DFT results

orthorhombic tantalum vanadium oxide Ta3VO10 (space group Amm2, #38) was studied in GGA-PBE (remark: doubtful: the cell's symmetry or starting geometry may have kept it from a lower structure), where its CBM effective mass equals 1.38 mₑ.

monoclinic lead titanium tin oxide Pb3Ti2SnO9 (space group Pm, #6) was studied in GGA-PBE, where its CBM effective mass equals 1.50 mₑ.

monoclinic GeSiN2O (space group Cc, #9) (+1% strain applied along the [010] axis) was studied in GGA-PBEsol, where its CBM effective mass equals 0.42 mₑ.

Within GGA-PBEsol, B-Ta2O5 (space group C2/c, #15) (+2.25% shear deformation between [001] and [010]) (remark: doubtful) is found to have a CBM effective mass of 1.37 mₑ.

When ZnS (phase not stated) is measured, the electron mass is 0.28 m_e (at Γ). 8H-ZnS (space group P63mc, #186) was studied in LAK, where its CBM effective mass equals 0.21 mₑ.

Within WC, rhombohedral scandium gallium nitride Sc3Ga2N5 (space group R-3m, #166) is found to have a CBM effective mass of 0.44 mₑ.

Within GGA-PBE, orthorhombic AlB2N3 (space group Fmm2, #42) (at a pressure of 0.5 GPa) is found to have a CBM effective mass of 0.48 mₑ.

clinopyroxene MgGeO3 (space group C2/c) (+3.6% uniaxial strain along [001], other dimensions held) was studied in r²SCAN, where its CBM effective mass equals 0.37 mₑ.

Within GGA-PBE, a 2D sheet of GeSb2STe3 (ΔL/L0 = +3% along the in-plane direction orthogonal to a shortest lattice vector, other dimensions clamped) is found to have a CBM effective mass of 0.12 mₑ.

Within TPSS, orthorhombic Cd3SeTe2 (space group Imm2, #44) is found to have a CBM effective mass of 0.07 mₑ.

Ge3Si3N8 (space group P-6) (+1.5% biaxial strain in the (0001) plane) was studied in GGA-PBEsol, where its CBM effective mass equals 0.36 mₑ.

tetragonal cadmium lead oxide CdPbO2 (space group P4mm, #99) (at a pressure of 4.5 GPa) was studied in GLLB-SC, where its CBM effective mass equals 0.68 mₑ.

monoclinic lead zirconium titanium oxide Pb3ZrTi2O9 (space group Pm, #6) (-1% strain applied along the [010] axis) was studied in GGA-PBE (remark: doubtful), where its CBM effective mass equals 0.96 mₑ.

Within GGA-PBEsol, orthorhombic SrSi6N8 (space group Imm2, #44) (under uniaxial strain of -4.5% in the [001] direction, other dimensions fixed) is found to have a CBM effective mass of 1.82 mₑ.

Experiment gives Si3N4 (amorphous) an electron mass of 0.5 m_e (film, approximate value). Within r²SCAN, β-Si3N4 (space group P63/m, #176) (at a pressure of 15 GPa) is found to have a CBM effective mass of 0.49 mₑ.

Within MS2, cubic ZnTeO4 (space group F-43m, #216) is found to have a CBM effective mass of 0.28 mₑ.

Within GGA-PBEsol, tetragonal CSiO4 (space group I41md, #109) is found to have a CBM effective mass of 0.48 mₑ.

In the lab, TiO2 (anatase, I41/amd) shows an electron mass of 1 m_e (approximate). Within DFT-LDA, cubic TiO2 (space group Fm-3m, #225) is found to have a CBM effective mass of 0.65 mₑ.

SnPtS4 (space group P-3m1) (+2.25% biaxial strain in the (0001) plane) was studied in rVV10 (remark: doubtful: the gap is so narrow that the bands may be inverted), where its CBM effective mass equals 0.38 mₑ.

Within GGA-PBEsol, orthorhombic Cu3TaAs2I2 (space group Cmm2, #35) (remark: doubtful) is found to have a CBM effective mass of 1.30 mₑ.

Within GGA-PBE, Ruddlesden–Popper Li2SrNb2O7 (space group I4/mmm, #139) ((001) plane strained biaxially by +2%, remaining dimensions unchanged) is found to have a CBM effective mass of 0.44 mₑ.

Within DFT-LDA, orthorhombic Sn2SSe (space group Amm2, #38) (at the lattice parameters of Pb2SSe) is found to have a CBM effective mass of 0.14 mₑ.

1:2 ordered perovskite Ba3MgNb2O9 (at a pressure of 2.5 GPa) was studied in r²SCAN, where its CBM effective mass equals 0.78 mₑ.

Within optB88-vdW, orthorhombic cadmium zinc telluride Cd4ZnTe5 (space group Imm2, #44) is found to have a CBM effective mass of 0.05 mₑ.

BiI3 (space group P-31m) was studied in PBE+D3, where its CBM effective mass equals 0.42 mₑ.

A sheet of SnPtS2Se2 (+2% uniaxial strain in its plane, at right angles to a shortest lattice vector, other dimensions held) was studied in GGA-PBEsol, where its CBM effective mass equals 0.46 mₑ.

Within GGA-PBEsol, orthorhombic barium strontium titanium oxide BaSrTi2O6 (space group Amm2, #38) is found to have a CBM effective mass of 0.62 mₑ.

Within r²SCAN, cubic Y2O3 (space group Ia-3) (-1.2% biaxial strain in the (001) plane) is found to have a CBM effective mass of 0.55 mₑ.

tetragonal barium zirconium titanium oxide Ba2ZrTiO6 (space group P4/mmm, #123) was studied in GGA-PBE (remark: doubtful), where its CBM effective mass equals 0.69 mₑ.

vacancy-ordered double perovskite K2PtBr6 was studied in GGA-PBE, where its CBM effective mass equals 0.51 mₑ.

Within GGA-PBE, tetragonal HfZrGe2O8 (space group I-4, #82) (+2% (001) biaxial strain) is found to have a CBM effective mass of 0.83 mₑ.

Within GGA-PBEsol, Sr2MgWO6 (space group I4/m) (-2% biaxial strain in the (001) plane) is found to have a CBM effective mass of 1.23 mₑ.